DFT results

Compound, Symmetry, Method, Result
Ba3Pd7In2, R-3m, DFT-r2SCAN, reflectivity (450 nm) 49 %; reflectivity (550 nm) 51 %; reflectivity (633 nm) 50 %; reflectivity (650 nm) 50 %
monoclinic La4BiPSe2, P2/m, r2SCAN+rVV10, width of the hyperbolic region 0.00 eV; mean imaginary part of the interband dielectric function from 800 to 2500 nm 4.8
trigonal CaLaPd2P2, P-3m1, DFT-r2SCAN, mean imaginary part of the interband dielectric function from 800 to 2500 nm 13
SrLaSe2, P4/mmm, r2SCAN+rVV10, abs(C_Q) for La 5.73 MHz; max. NQR freq. (La) 1.23 MHz
FeNiRh2, I4/mmm, DFT-r2SCAN, net magnetic moment μ 0.00 μ_B/atom
orthorhombic Ni3Zn2Al8, Cmmm, DFT-r2SCAN, mean atomic volume 14.9 Å³/atom
monoclinic RbAsF4, P21, DFT-r2SCAN, EFG tensor eigenvalue V_zz for Rb 1.66 ×10²¹ V/m²; EFG asymmetry parameter η at the Rb site 0.79; abs(C_Q) for Rb 5.35 MHz; max. NQR freq. (Rb) 2.94 MHz; EFG tensor eigenvalue V_zz for As -23.5 ×10²¹ V/m²; EFG asymmetry parameter η at the As site 0.24
monoclinic La3AsPO, P21/m, r2SCAN+rVV10, worst-axis resistivity scaling figure of merit ρ_0 × λ 61.7 ×10⁻¹⁶ Ω m²; current spin polarization -6 %
tetragonal CaRhIrSi2, I-4m2, DFT-HSE06, theoretical band gap 0.00 eV
tetragonal Tl3Cu2Br2Cl5, I4/mmm, r2SCAN+rVV10, Cu–Cl nearest-neighbor distance 2.38 Å; Cu–Br nearest-neighbor distance 2.51 Å; Tl–Cl nearest-neighbor distance 3.25 Å
trigonal HgCoNpO6, P-31c, r2SCAN+U, ΔE_f -1.72 eV/atom
triclinic C10H10CuN6O6, P-1, r2SCAN+rVV10, hole effective density of states (Nv) at 300 K 1e+21 per cm³; VB1–VB2 splitting in the spin channel of the VBM 0.51 eV; splitting between the highest spin-up and highest spin-down valence states 0.22 eV
La2ZnGa10, I4/mmm, DFT-r2SCAN, Bader volume averaged over La sites 23.4 Å^3; Bader volume averaged over Zn sites 15.3 Å^3; Bader volume averaged over Ga sites 19.5 Å^3
orthorhombic SrCu6Al, Immm, DFT-r2SCAN, Bader volume averaged over Sr sites 19.5 Å^3; Bader volume averaged over Cu sites 16.9 Å^3; Bader volume averaged over Al sites 9.6 Å^3
monoclinic C5H10ErNO8, P21, r2SCAN+rVV10, 2p orbital population per N atom (occupied states) 4.1; mean energy of the filled nitrogen 2p states measured from the valence band edge -6.86 eV; 1s orbital population per H atom (occupied states) 0.7; mean energy of the filled hydrogen 1s states measured from the valence band edge -5.65 eV; 5d orbital population per Er atom (occupied states) 1.2; mean energy of the filled erbium 5d states measured from the valence band edge -3.91 eV
monoclinic K3BAs2, C2/c, r2SCAN+rVV10, theoretical direct-gap volume deformation potential a_V 0.19 eV; K 19.7 GPa